An Os-for-Mg substitution in rocksalt MgO (charge -1, spin 1/2, about D4h symmetry, nucleus: Mg with 6 O at 1.90 to 2.13 Å, 4.33 Å from the atom with the most spin, mean of 2 alike) was studied in r2SCAN on HSE06 geometries, where its quadrupole coupling eQVzz/h of ²⁵Mg equals -13.0 MHz and its net spin on the atom (in its Voronoi cell) equals 0.011 electrons.
A Mg-for-Hf substitution paired with a N-for-O substitution in monoclinic HfO2 (charge 0, spin 1/2, on the O site with 3 Hf at a mean 2.08 Å, about C1 symmetry, nucleus: Mg with 6 O at 2.01 to 2.29 Å and 1 N at 2.37 Å, part of the defect, 2.37 Å from the atom with the most spin) was studied in hybrid DFT (HSE06), where its quadrupole coupling eQVzz/h of ²⁵Mg equals 5.65 MHz, its field-gradient asymmetry η equals 0.40, its net spin on the atom (in its Voronoi cell) equals 0.012 electrons, its net s spin on the atom (in its PAW sphere) equals -0.001 electrons and its net d spin on the atom (in its PAW sphere) equals 0.002 electrons.